Simulation summary

Experiment gives C (Fd-3m) a smallest direct gap of 7.12 eV (diamond, single crystal, 133 K, reflectance). MS2 predicts that diamond (C) has a theoretical E<sub>g</sub>^dir of 6.652 eV.
PET-OMAD-S (machine-learned potential) predicts that trigonal C1 Hf2 N2 Ti1 (space group P3m1, trigonal) has a C44 of 195.2 GPa, a Poisson's ratio ν<sub>H</sub> in the Hill approximation of 0.219, a polycrystalline P-wave velocity of 6.460 km s⁻¹, a polycrystalline transverse sound velocity of 3.875 km s⁻¹ and an elastic Debye temperature θ<sub>D</sub> of 574.0 K.
DFT-PBE predicts that rhombohedral Ga1 In1 O6 Sc2 (space group R3, rhombohedral) (-2.25% uniaxial strain parallel to [11-20]) has an average volume per atom of 11.7 A^3/atom.
DFT-PBE predicts that a two-dimensional crystal of Se2 V1 has an IP of 5.48 eV.